Compound & Symmetry & Case & Theory & Remark & Result \\
\hline
dissociation of adsorbed SiClF into adsorbed SiF and Cl on the Co/Si-terminated CoSi$_2$(110) surface & - & - & harmonic transition-state theory on rev-vdW-DF2 & this method missed its lab check on barriers & 200 °C forward rate constant, log10(k/s⁻¹) 9.0; 300 °C forward rate constant, log10(k/s⁻¹) 9.7; 400 °C forward rate constant, log10(k/s⁻¹) 10.1; log10 of the reverse rate constant in s⁻¹ at 300 °C, per site at unit coverages 6.4 \\
zincite (ZnO) & - & N-S pair (N$_\text{O}$–S$_\text{O}$), charge 0, spin 1/2, about Cs symmetry, nucleus: S with 4 Zn at 2.25 to 2.29 Å, part of the defect, 3.15 Å from the atom with the most spin & DD-PBE0 on HSE06 geometries & the isotropic part lacks core polarization & isotropic ³³S hyperfine constant 19.8 MHz; dipolar part T of the ³³S hyperfine tensor (A∥ = A$_{iso}$ + 2T) 12.3 MHz \\
H in place of one Si atom 3.5 Å below the Ni-terminated δ-Ni2Si(100) surface & - & axes b < a < c, H sits at the side of the vacancy, whose formation is included & BEEF-vdW on rescaled rev-vdW-DF2 geometries & the same calculation in rev-vdW-DF2 missed its lab check on pure metals; the clean slab may be magnetic & substitutional formation energy of H on the Si site relative to ½ H$_2$(g) and bulk Si 2.12 eV \\
MgZnO$_2$ in space group Pmc2₁ doped to 1.3×10²¹ cm⁻³ with W on the Zn sublattice (6.25% of sites) & - & ordered alloy, periodic array of neutral dopants, at the undoped r2SCAN lattice, site symmetry 1, no spin-orbit coupling & HSE06 on r2SCAN geometries & not checked against measurements; another form is close in energy, and other methods may prefer it & M$_{tot}$ per dopant 2 Bohr magnetons; W local moment 1.44 Bohr magnetons; magnetic moment on the nearest neighbors of W 0.10 Bohr magnetons \\
a-InZnO (In:Zn = 1:3) & - & In atom (with a share of the trapped electrons; neighbours O at 2.20, 2.28, 2.29 and 2.31 Å; nearest metal Zn at 2.73 Å; 1.7 Å from the defect) at an O vacancy with one H 3.4 Å away (charge -1; as H on metal; the missing O was bonded to 3 In and 1 Zn; the metals nearest to the vacant site are In at 1.7 Å, Zn at 2.0 Å, Zn at 2.2 Å, Zn at 2.7 Å and Zn at 3.0 Å) & LAK ΔSCF on r2SCAN geometries & not checked against measurements; a learned potential made the glass; it may ionize in a larger cell; metals trap two of the electrons, and in HSE06 such forms are almost never as stable as charge +1; without the cell's charged background, about 0.2 eV higher per unit of positive charge & In 3d core-level shift (CLS) from the mean In binding energy in the pristine film -0.34 eV \\
isolated Sn adatom on the clean, Ti-terminated TiN(111) surface & - & - & rev-vdW-DF2 & the program warned about an electronic state & nearest-neighbor Ti distance at the lowest-energy site 2.83 Å; height h at the preferred adsorption site, above the top atom of the clean surface 2.25 Å; Bader charge at the preferred adsorption site -0.69 e; unsigned Hirshfeld spin moment of the adatom in its ground-state adsorption site 0.05 Bohr magnetons \\
TaN & P$\bar{6}$m2 & vacancy-assisted Ir migration, Ta-site substitutional–vacancy pair, vacancy also on the Ta site & PBEsol on r2SCAN geometries & not checked against measurements; activation energies built on it missed their lab check & barrier to migration parallel to the (001) plane 4.24 eV; upper limit on the migration energy for diffusion in all three dimensions 4.83 eV; highest saddle-point energy for solute jumps, relative to the most stable solute–vacancy pair 3.72 eV \\
wurtzite-type Al$_{0.75}$Sc$_{0.25}$N containing 8.33 at.% substitutional arsenic on an anion basis & - & 0 GPa, one Al$_{36}$Sc$_{12}$N$_{44}$As$_4$ quasirandom supercell, spatially uniform +P to −P switching through P6_3/mmc & HSE06 on r2SCAN+rVV10 geometries & - & computed band gap (at the transition state) 1.91 eV \\
beta-SiC & - & substitutional Cu on the Si site, spin-polarized, total moment 3 μB at charge state 0 and 2 μB at charge state -1 & DD-r2SCAN & the spin is unsure & ΔQ (0/-1) 0.85 amu^½ Å; peak atomic displacement for the 0/-1 charge-state pair 0.07 Å \\
surface reaction Al(N(CH$_3$)$_2$)3(a) → Al(N(CH$_3$)$_2$)2(a) + N(CH$_3$)$_2$(a) on Al/Ni-terminated NiAl(110) with a preadsorbed CO density of 8.5 nm⁻² & - & slab cell with a surface area of 1.64 nm² & harmonic transition-state theory on rev-vdW-DF2 & this method missed its lab check on clean surfaces' barriers; the surface itself rearranges; may be too fast, as any rise to the separated fragments isn't counted & 200 °C forward rate constant, log10(k/s⁻¹) 0.6; 300 °C forward rate constant, log10(k/s⁻¹) 2.2; 400 °C forward rate constant, log10(k/s⁻¹) 3.4 \\
Si$_{0.5}$Ge$_{0.5}$(100)-p(2×2) (clean, asymmetric-dimer model) & - & C atom (in C2H6Ga; bonded to 3 H and Ga; one of 2 alike) of reacted GaMe3 (split into C2H6Ga (on Ge) and CH3 (on Si)), 0.82 nm⁻² coverage & PBEsol ΔSCF on r2SCAN+rVV10 geometries & not checked against measurements; one random arrangement of the alloy; other products may be lower & E$_B$(C 1s) − E$_B$(C 1s, C bonded to 3 H and Ga in gas-phase GaMe3) -0.89 eV \\
tetragonal SrTiO$_3$ & - & substitutional W on the Ti site, charge +1, spin 1/2, about C1 symmetry, nucleus: W with 6 O at 1.88 to 1.97 Å, part of the defect and with the most spin & HSE06 & transition-metal guests' couplings missed their lab check; much of the isotropic part may be the PAW potential's error; the PAW potential made test molecules' isotropic parts too large; some of the distortion may be the host's own; the orbital term is left out, and may be large; the isotropic part lacks core polarization; in a test radical the isotropic part was over 25% off the all-electron value & isotropic component of the ¹⁸³W hyperfine interaction -109 MHz \\
a regular Si-N bond near the interface of Si3N4 on Si(001) & - & 1.7 Å into the amorphous Si3N4 from interface 2, total charge 0, reaction: among the atoms of Si-N + H2, a step that breaks H-H and forms Si-H and N-H & RPBE & one path at one site in one model; a more direct path may be much lower; not checked against measurements & TS energy referenced to the separated reactants, neutral site and gas-phase H$_2$ 3.44 eV \\
α-cristobalite SiO$_2$(101) slab with single (Q3) silanols at a coverage of 4.9 nm⁻² & - & N atom (in C9H17N2O3Zr; bonded to 2 C and Zr; accepting an H bond from O; one of 2 alike) of the adsorbed product of the step O-Zr(C5H5)(NMe2)2* + O3 → O-Zr(C5H5)(NMe2)(NMeCH2-OOOH)* (earlier: ZrCp(NMe2)3 binds at O-H and loses NMe2 as HNMe2), 0.61 nm⁻² coverage & r2SCAN on r2SCAN+rVV10 geometries & the product may have lower forms & ΔN$_{Bader}$ of the adsorbate (core-hole state minus ground state, overestimates charge transfer) 0.14 \\
MgZn$_3$Se$_4$ & P$\bar{4}$3m & substitutional Be on the Zn site, atomically ordered alloy, each species in equilibrium with its pure elemental phase & r2SCAN with HSE06 band edges & not checked against measurements & formation energy (E$_F$ = E$_g$/2) 0.05 eV; most stable charge state with the Fermi level at midgap 0.00 e \\
CoAl & Pm$\bar{3}$m & decohesion between adjacent (211) planes, cleaved with a step, in-plane cell dimensions 4.88 × 7.98 Å & r2SCAN & not checked against measurements & ideal work of separation to form two relaxed surfaces in the most favorable configuration found with r2SCAN 5.72 J/m2 \\
BiSbTe$_3$ & P2/m & interstitial W, atomically ordered alloy & r2SCAN+rVV10 with HSE06 band edges & a lower state may be missing; a further charge may be stable; this method missed its lab check & q$_{min}$ (lowest stable charge state) 0.00 e \\
Si–N bond-breaking reaction between H$_3$PO$_4$ and Si(OH)$_3$-NHSiH$_3$ (silicon nitride in the cluster approximation) under aqueous conditions & - & 1 explicit waters beyond the reactants, c(etchant) = 1 mol/L, associative & LC-ωPBE-D3(BJ)/SMD//B3LYP-D4 & this method missed its lab check; the change with temperature is unreliable; ωB97M-V's Si-N barriers are far below those from measured etch rates & log₁₀(k$_{TST}$/s⁻¹) per bond (80 °C, [etchant] = 1 M) 6.1; log₁₀(k$_{TST}$/s⁻¹) per bond (160 °C, [etchant] = 1 M) 5.4 \\
bare GaN(10-10) & - & surface Ga atom (bonded to 3 N, and to C of the adsorbate; level with the adsorbate-free surface's top heavy atom; one of 2 alike) beside intact adsorbed MgCp2, coverage 1.01 per nm² & PBEsol ΔSCF on r2SCAN+rVV10 geometries & its lab check passed, but had no case like this; partly dissociated, with a bond stretched by over 18%; its calibration, in a metal, may not carry over & Ga 2p3/2 core-level binding energy (CLBE, from the surface's pre-adsorption vacuum level, aligned to one measured peak) 1121.64 eV \\
rhombohedral Bi$_2$Se$_3$ & - & substitutional Ba on the Bi site & r2SCAN+rVV10 & - & QTAIM charge of the Ba atom with the defect in the -1 charge state 1.40 e \\
Al$_3$Sc & Pm$\bar{3}$m & Cu₃Au-type, simple shear on the (110) plane in the [1$\bar{1}$0] direction, other stress components relaxed & RPBE & - & true shear stress at a shear strain of 1.4% 1.00 GPa; true shear stress at a shear strain of 3.5% 2.46 GPa; true shear stress at a shear strain of 7% 4.64 GPa; true shear stress at a shear strain of 10.5% 6.45 GPa; true shear stress at a shear strain of 14% 7.68 GPa; true shear stress at a shear strain of 17.5% 8.33 GPa \\
Hf$_{0.25}$Zr$_{0.75}$O$_2$ in the tetragonal P42/nmc structure with Sc replacing 12.5% of the cations, charge-balanced by vacancies on 3.12% of the O sites & - & cell and ions relaxed to zero stress, single Zr$_{21}$Hf$_7$Sc$_4$O$_{62}$ SQS cell & PBEsol & not checked against measurements & pseudocubic lattice parameter, shortest axis 5.056 Å; intermediate pseudocubic lattice parameter 5.059 Å; longest pseudocubic lattice parameter 5.118 Å \\
[Ge(C$_2$O$_4$)(H$_2$O)](aq) & - & trigonal pyramidal, singlet, ligand bound by 2 carboxyl O; ligand, in any protonation state: oxalate & B3LYP-D4/C-PCM with 12 explicit outer waters & - & average bond distance between Ge and the carboxyl O of the ligand 2.000 Å; average Ge–OH₂ bond length 1.952 Å; number of H-bonds donated by the solute to the outer waters 2; number of H-bonds accepted by the solute from the outer waters 3 \\
amorphous In-Ga oxide (In:Ga = 2:1) & - & O atom (bonded to 2 In and 1 Ga; 2.37 Å from the defect) at an O vacancy (charge +2; the missing O was bonded to 4 In; nearest metals In at 1.8 Å, In at 2.3 Å, In at 2.5 Å, In at 2.8 Å and Ga at 3.5 Å) & r2SCAN & not checked against measurements; a learned potential made the glass; includes a lasting rearrangement of the glass; without the cell's charged background, about 0.2 eV higher per unit of positive charge; with the core hole its sign may differ & O 1s binding energy shift without final-state effects, relative to the O average in the defect-free film 0.29 eV; initial-state chemical shift of the O 1s XPS binding energy from the same atom's defect-free value 0.65 eV \\
α-Al2O3 & R-3c & Hf on Al's site next to interstitial O, charge +1, atom: Hf with 7 O at 1.99 to 2.25 Å, part of the defect & r2SCAN ΔSCF & such values missed their lab check, which had only other elements; the frozen core may make Hf's shifts 10 to 20% too large & Hf 4f core-level binding energy shift relative to substitutional Hf on the Al site in charge state +1 -0.15 eV; initial-state contribution to the Hf 4f core-level shift relative to substitutional Hf on the Al site in charge state +1 -0.07 eV; core-hole screening contribution to the Hf 4f binding-energy shift with respect to substitutional Hf_Al with charge +1 -0.08 eV \\
the reaction 5 Ti(CH3)Cl3(g) + 24 SiH2Cl2(g) → Ti5Si3(s) + 21 SiHCl3(g) + 11 H2(g) + 5 CH4(g) & - & - & CCSD(T) with measured sublimation enthalpies and rev-vdW-DF2's formation energy of the solid & - & enthalpy of reaction at 298 K -6.71 eV \\
gaseous CoCl2 & - & name: cobalt dichloride & binary-encounter-Bethe (BEB) theory on G0W0 levels//ωB97X-D3(BJ) & not checked against measurements & σ$_{ion}$ (total, electron impact, 100 eV) 9.55 Å²; σ$_{ion}$ (total, electron impact, 200 eV) 7.89 Å²; σ$_{ion}$ (total, electron impact, 500 eV) 4.89 Å²; σ$_{ion}$ (total, electron impact, 1000 eV) 3.05 Å² \\
MoSi$_2$ & I4/mmm & cleavage along a (001) plane doped with As at Si sites, C11b-type structure, As coverage 2.44 nm⁻² (1 per 4 in-plane primitive cells), neutral supercell, cut across a 1.33 Å interplanar gap, both faces Si-terminated & r2SCAN & - & rigid decohesion energy at an opening of 2.2 Å 4.095 J/m2; ideal work of separation (rigid, fully separated) 4.408 J/m2 \\
amorphous oxide with a metal composition of In:Ga:Zn = 2:1:2 & - & Zn atom (neighbours O at 1.85, 1.86 and 1.99 Å; nearest metal Zn at 2.86 Å; 1.99 Å from the defect) at an O vacancy (charge +2; the missing O was bonded to 3 In and 1 Zn; nearest metals Zn at 2.0 Å, In at 2.2 Å, In at 2.6 Å, Zn at 2.8 Å and In at 3.2 Å) & r2SCAN & not checked against measurements; a learned potential made the glass; without the cell's charged background, about 0.2 eV higher per unit of positive charge; with the core hole its sign may differ & Zn 1s binding energy shift without final-state effects, relative to the Zn average in the defect-free film 0.82 eV; initial-state chemical shift of the Zn 1s XPS binding energy from the same atom's defect-free value 0.50 eV \\
reaction CH$_3$C(O)OOH + GeH(GeH$_3$)(SiH$_3$)$_2$ → CH$_3$COOH + Ge(OH)(GeH$_3$)(SiH$_3$)$_2$ in aqueous solution & - & 1 molar in pure water, molecules treated as undissociated, explicit solvent omitted & LC-ωPBE-D3(BJ)/SMD//B3LYP-D4 & checked against only a few measurements & Gibbs free energy of reaction at 25 °C -348.1 kJ mol⁻¹ \\
non-crystalline In$_2$O$_3$ & - & O atom (bonded to 4 In; 3.97 Å from the defect) at interstitial H (charge -1; as a hydroxyl; nearest metals In at 2.4 Å, In at 2.6 Å, In at 2.6 Å, In at 2.9 Å and In at 2.9 Å) & HSE06 on r2SCAN geometries & such values missed their lab check; a learned potential made the glass; it may ionize in a larger cell; metals trap two of the electrons, and in HSE06 such forms are almost never as stable as charge +1; includes a lasting rearrangement of the glass; the sign means little, as η is near 1 & ¹⁷O QCC (C_Q) -1.60 MHz \\
freestanding 1L h-BN & - & one impact of a neutral 15 eV Ar atom, incident along the normal, aimed at a point 0.1 Å from the highest B atom, on a line that passes 0.10 Å from B at the top and 1.38 Å from N at the top, slab at 0 K, at the moment of the greatest force on the projectile & RPBE on r2SCAN geometries & not checked against measurements; one trajectory, not a mean & potential energy V (zero for the slab at rest with the projectile far away) 9.10 eV \\